First-principles data

Calculations on O6RuSr2Zr (P4/mmm) with MACE-MPA-0 (machine-learned potential) (remark: not the ground state) yield a frequency of the lowest Γ-point optical mode (negative values denote imaginary frequencies) of -79.23 cm^-1.
Calculations on HfO6PbSr2 (P4/mmm) with MACE-MPA-0+D3(BJ) (machine-learned potential) yield a frequency of the lowest Γ-point optical mode (negative values denote imaginary frequencies) of -87.34 cm^-1.
With PET-OMAD-S+D3(BJ) (machine-learned potential), we obtain for GaIn2N8Sc5 (Cm) a frequency of the lowest Γ-point optical mode (negative values denote imaginary frequencies) of 107.2 cm^-1.
Calculations on Al2TiW (Cmmm) with MACE-MPA-0 (machine-learned potential) yield a frequency of the lowest Γ-point optical mode (negative values denote imaginary frequencies) of 99.90 cm^-1.
With DFT (PBE), we obtain for Co2GeV (Fm-3m) a frequency of the lowest Γ-point optical mode (negative values denote imaginary frequencies) of 217.5 cm^-1.
Calculations on HfO6Pb2Zr (P4mm) with vdW-DF-C09 yield a frequency of the lowest Γ-point optical mode (negative values denote imaginary frequencies) of -104.7 cm^-1.
Calculations on a sheet of iron monoselenide with SevenNet-0 (machine-learned potential) yield a frequency of the lowest Γ-point optical mode (negative values denote imaginary frequencies) of 103.8 cm^-1.
Calculations on AlO6TaZn2 (Fm-3m) with MACE-MPA-0 (machine-learned potential) yield a frequency of the lowest Γ-point optical mode (negative values denote imaginary frequencies) of -316.1 cm^-1.
Calculations on Al3AsInSb3 (Cm) with PET-OMat-S (machine-learned potential) yield a frequency of the lowest Γ-point optical mode (negative values denote imaginary frequencies) of 37.19 cm^-1.
Calculations on elemental phosphorus (Cmce) (+1.6% biaxial strain in the (010) plane) with PBE+D4 yield a frequency of the lowest Γ-point optical mode (negative values denote imaginary frequencies) of 101.4 cm^-1.
With SevenNet-0 (machine-learned potential), we obtain for SnGe2Si3N8 (C2) a frequency of the lowest Γ-point optical mode (negative values denote imaginary frequencies) of 115.8 cm^-1.
Calculations on Si (Ia-3) (-2% biaxial strain in the (001) plane) with DFT-LDA yield a frequency of the lowest Γ-point optical mode (negative values denote imaginary frequencies) of 143.5 cm^-1.
Calculations on zinc monoselenide (P6_3mc) (on the lattice of ZnS) with PET-OMat-S (machine-learned potential) yield a frequency of the lowest Γ-point optical mode (negative values denote imaginary frequencies) of 31.21 cm^-1.
With SevenNet-l3i5 (machine-learned potential), we obtain for CaMnF4 (I4/mcm) (+2.4% biaxial strain in the (001) plane, other dimensions held) a frequency of the lowest Γ-point optical mode (negative values denote imaginary frequencies) of -83.31 cm^-1.
With DFT-LDA, we obtain for GeSb2Se4 (I-4m2) a frequency of the lowest Γ-point optical mode (negative values denote imaginary frequencies) of -117.9 cm^-1.
When AlHO2 (Pnma) is measured, the refractive index is 1.72 (diaspore, at 589 nm). Calculations on diaspore (AlHO2) (Pnma) with PBE+D3(BJ) yield a frequency of the lowest Γ-point optical mode (negative values denote imaginary frequencies) of 168.2 cm^-1, an orientationally averaged electronic relative permittivity εr,∞ of 3.087 and a directionally averaged long-wavelength refractive index of 1.757.